At the HSE06 level, AlAuNb in No. 194 (remark: doubtful: it includes the strain energy of another functional's geometry) shows a heat of formation of -0.33 eV per atom.
At the PBEsol level, Al3As2P in No. 36 shows a heat of formation of -0.48 eV per atom.
At the rVV10 level, LiRbS2Zn in No. 15 (remark: doubtful: it includes the strain energy of another functional's geometry) shows a heat of formation of -1.23 eV per atom.
At the r2SCAN+rVV10+SOC level, SrAuZn2Ga in I4mm shows a heat of formation of -0.48 eV per atom.
At the HSE06 level, WCoCu in Imm2 shows a heat of formation of 0.53 eV per atom.
According to SCAN, GeLi2Te4Zn in No. 121 (remark: doubtful: it includes the strain energy of another functional's geometry) has a heat of formation of -0.54 eV per atom.
At the rVV10 level, Al2Ga2In3Sb7 in No. 160 (remark: doubtful: it includes the strain energy of another functional's geometry) shows a heat of formation of -0.09 eV per atom.
According to SevenNet-0 (machine-learned potential), FH3Na4 in No. 139 has a heat of formation of -0.81 eV per atom.
At the HSE06 level, Au4LaSb in No. 216 shows a heat of formation of -0.49 eV per atom.
According to HSE06, KCaBr3 in R-3 has a heat of formation of -2.15 eV per atom.
At the PBEsol level, CuAuSn in F-43m shows a heat of formation of -0.07 eV per atom.
At the PBEsol level, Cd6S4SeTe in No. 8 shows a heat of formation of -0.58 eV per atom.